We ran DFT (r2SCAN) on Zn2TiGe in P4/mmm and found that its ρ_calc is 7.10 g/cc, its E_hull (compound itself excluded from the hull) is 25 meV atom⁻¹, its atomization energy per atom is 3.18 eV atom⁻¹ and its DOS(E_F) is 0.28 per eV per atom.
We ran DFT (r2SCAN) on In5Y in Cmmm and found that its ρ_calc is 7.30 g/cc, its E_hull (compound itself excluded from the hull) is 76 meV atom⁻¹, its atomization energy per atom is 2.96 eV atom⁻¹ and its DOS(E_F) is 0.47 per eV per atom.
When MoCdTeO6 in P-421m is calculated with r2SCAN+U+rVV10, the ρ_calc is 5.76 g/cc and the E_hull (compound itself excluded from the hull) is 9 meV atom⁻¹. As measured, it has a density of 5.59 g/cm³ (tetragonal, directly measured density).
We ran DFT (r2SCAN) on CuAgGeSe3 in Cc and found that its ρ_calc is 5.66 g/cc, its E_hull (compound itself excluded from the hull) is 20 meV atom⁻¹ and its atomization energy per atom is 3.30 eV atom⁻¹.
When AuNaGe in Imm2 is calculated with DFT (r2SCAN), the ρ_calc is 8.07 g/cc, the E_hull (compound itself excluded from the hull) is -46 meV atom⁻¹, the atomization energy per atom is 3.12 eV atom⁻¹ and the DOS(E_F) is 0.26 per eV per atom.
We ran r2SCAN+rVV10 on Ta3GdO9 in P21/m and found that its ρ_calc is 8.68 g/cc, its E_hull (compound itself excluded from the hull) is 0 meV atom⁻¹ and its atomization energy per atom is 7.57 eV atom⁻¹.
We ran DFT (r2SCAN) on CaCsP in P4/nmm and found that its ρ_calc is 3.24 g/cc, its E_hull (compound itself excluded from the hull) is -105 meV atom⁻¹ and its atomization energy per atom is 3.05 eV atom⁻¹.
We ran DFT (r2SCAN) on V15Nb16IO80 in Cm and found that its ρ_calc is 3.32 g/cc, its E_hull (compound itself excluded from the hull) is 9 meV atom⁻¹ and its atomization energy per atom is 6.22 eV atom⁻¹.